Q: What does HSE06 with spin–orbit coupling give for p-type transport in NaZnAs [P4/nmm, no. 129]?
A: The Seebeck coefficient at 900 K (doping 1e+18 per cm³) is 688 μV/K, the Seebeck coefficient at 900 K (doping 1e+19 per cm³) is 494 μV/K, the Seebeck coefficient at 900 K (doping 1e+20 per cm³) is 302 μV/K and the Seebeck coefficient at 900 K (doping 1e+21 per cm³) is 129 μV/K.